Calculated properties

Compound	Space group	System	Method	Remark	Total spin moment m$_s$ of the cell [Bohr magnetons]	Highest spin magnetic moment among all atomic sites [Bohr magnetons]
CoRh$_2$O$_4$	I4$_1$/amd, tetragonal	indium on the cobalt site, 1 in 4	DFT (PBEsol)	doubtful: the moment doesn't fit the electron count, so bands are partly filled on this k-mesh	2.314	2.284
In$_2$Si$_2$O$_7$	C2/m, monoclinic	bismuth on the silicon site, 1 in 6	r2SCAN+D3(BJ)	-	1	0.256
ordered Sc$_{0.25}$In$_{0.5}$Al$_{0.25}$N	C2/m, monoclinic	neutral vacant scandium site, 32-atom cell	DFT (PBEsol)	doubtful: the moment doesn't fit the electron count, so bands are partly filled on this k-mesh	0.838	0.081
Cs$_4$PdPtC$_4$	P$\bar{3}$m1, trigonal	copper on the palladium site, 1 in 4	DFT (PBE)	doubtful: the moment doesn't fit the electron count, so bands are partly filled on this k-mesh	0.500	0.017